Simulation summary

crystal & space group & case & method & remark & result \\
\hline
Mo2 Nb2 Ta1 W6 & Cm & under biaxial strain of -3% in the (100) plane & r²SCAN & - & volume 15.8 Å³ per atom \\
Sr2LuInTe4 & P2/m & - & B1WC & - & calculated smallest direct gap 1.222 eV \\
Cu1 In3 O1 & P4/mbm & with the lattice vectors of Sc$_{3}$CuO & r²SCAN & - & mean distance to the nearest neighbour 2.313 Å; mean distance from the In site to its 2 nearest neighbours 2.247 Å \\
In3Ga3NP4As & P1 & -1.5% biaxial strain in the (010) plane & HSE & - & lattice constant a 6.647 Å; lattice constant b 6.803 Å; lattice constant c 7.417 Å; density 5.049 g/cm³; mean distance to the nearest neighbour 2.241 Å; shortest distance from Ga to its first shell of neighbours 1.952 Å \\
S3 Se1 V1 Zr1 & Pm & - & LDA & - & density of states within about 0.2 eV of the Fermi level 0.608 states/eV per atom; spin polarisation near the Fermi level 78.81 %; largest spin moment on one atom 0.935 μB \\
Cu5 Ir4 Ni1 & P3m1 & - & vdW-DF-C09 & - & net magnetic moment 0.08 μB per atom \\
Ta3WTi2C6 & P-3m1 & -1% uniaxial strain along [11-20] & HSE & - & density of states within about 0.4 eV of the Fermi level 0.254 states/eV per atom; energy relative to the unstrained cell 1.858 meV/atom; uniaxial stress, positive in tension -5.644 GPa \\
Ca3 O12 Sr1 Ti4 & Amm2 & - & MACE-MPA-0+D3(BJ) (machine-learned potential) & - & lowest optical phonon at the zone centre (negative if imaginary) -73.00 cm⁻¹ \\
tetragonal tungsten trioxide & P4/ncc & +1.5% [001] uniaxial strain, lateral dimensions fixed & PET-OMAD-S (machine-learned potential) & - & energy relative to the unstrained cell 1.535 meV/atom; uniaxial stress, positive in tension 2.303 GPa \\
Br6 Cs2 K1 Y1 & Fm-3m & +3.6% biaxial strain parallel to (001), zero out-of-plane strain & r²SCAN & doubtful: the result may have an error that comes from the set-up or the analysis & mean electron effective mass 0.88 electron masses \\
B2 IrAl & Pm-3m & - & OFR2 & doubtful: the average over energy may be far from the value at the Fermi level itself, and can even change the other way & density of states within about 0.2 eV of the Fermi level 0.304 states/eV per atom \\
Al1 K1 Se2 & I4/mcm & - & revTPSS & - & calculated band gap 3.19 eV \\